DFT results

Compound & Space group & Theory & Calculated density [g cm⁻³] & Energy relative to competing phases [meV/atom] & Cohesive energy of the solid [eV atom⁻¹] \\
\hline
La3Cu3O7 & Cm & DFT (r2SCAN) & 5.47 & 67 & 5.71 \\